With PBEsol, we obtain for PtNi7B4 (Cmm2, no. 35) a bulk modulus of 280 GPa. Calculations on Cu3IrGa8 (Pm-3m) with PET-OMat-S (machine-learned potential) yield a longitudinal speed of sound in a polycrystal of 3.652 km/s, a transverse speed of sound in a polycrystal of 1.528 km/s and an elastic Debye temperature of 200.6 K. Calculations on CaInZnSi2 (I-4m2, no. 119) with HSE06 yield a volume of 21.2 Å³/atom. Calculations on PbSnSe2 (Amm2, no. 38) (uniaxially strained by -1% along [010]) with r2SCAN+rVV10 yield a volume of 27.4 Å³/atom. Calculations on InGa7Se5S3 (P3m1, no. 156) (under 3 GPa) with r2SCAN+D3(BJ) yield a hole mass (harmonic mean over directions) of 0.319 m_e. Calculations on LaAuGa6 (P4/mmm, no. 123) (biaxial ε_∥ = +1.5%, (001) plane) with r2SCAN yield a volume of 20.0 Å³/atom. With PBEsol, we obtain for Re3Si (Fm-3m) a bulk modulus of 335 GPa. Calculations on Ag2CaCl4 (C2/m) with r2SCAN yield a mean distance from the Cl site to its first shell of neighbours of 2.687 Å.